Task: estimate the HSE06 result for Al3PAs2 in P3m1, No. 156 (uniaxial [1-100] strain of -1%).
Answer: calculated band gap 1.96 eV

Task: estimate the N12-SX result for NiAuPb2 in P-3m1, No. 164 (-2.4% biaxial strain parallel to (10-10)).
Answer: calculated band gap 0.00 eV

Task: estimate the r2SCAN-L result for PtPd2In in P4/mmm, No. 123.
Answer: calculated band gap 0.00 eV

Q: What does PBEsol+DMFT give for Mn2PtPd in P4/mmm (remark: not the ground state)?
A: The calculated band gap is 0.00 eV.

Task: estimate the DD-RSH-CAM result for Sc3VO4Br4 in Fmm2, No. 42 (at p = 3 GPa).
Answer: calculated band gap 4.82 eV

Q: What does GW (G0W0 from r2SCAN) give for BeCu2SnS4 in I-4?
A: The calculated band gap is 1.39 eV.

Q: What does vdW-DF2 give for Zr2Ge in P4/nmm, No. 129?
A: The calculated band gap is 0.00 eV.

Task: estimate the WC result for RbKCa2As2 in P4mm.
Answer: calculated band gap 1.34 eV

Q: What does vdW-DF3-opt2 give for Cs2H2FCl3 in Fmm2, No. 42?
A: The calculated band gap is 4.67 eV.

Task: estimate the LDA result for SrAg2Al in R-3m, No. 166.
Answer: calculated band gap 0.00 eV

Q: What does HSE03 give for Cd2Mg2SeTe3 in P3m1, No. 156?
A: The calculated band gap is 1.86 eV.

Task: estimate the HSE12 result for MgZnSSe in Pmm2, No. 25 (+2% biaxial strain parallel to (001)).
Answer: calculated band gap 3.46 eV

Task: estimate the rev-vdW-DF2 result for L12 TaIr3 in Pm-3m.
Answer: calculated band gap 0.00 eV

Q: What does TASK give for Sc2S2Te in Immm, No. 71 (+4.5% biaxial strain parallel to (100))?
A: The calculated band gap is 1.34 eV.

Q: What does r2SCANh give for wurtzite-derived Mg2SbN3 in Cmc21, No. 36 (uniaxial [001] strain of -0.8%)?
A: The calculated band gap is 2.64 eV.

Q: What does HSE06 give for Ge2TeSe4S2 in C2 (-3% uniaxial strain along [010], other dimensions held) (remark: doubtful)?
A: The calculated band gap is 0.21 eV.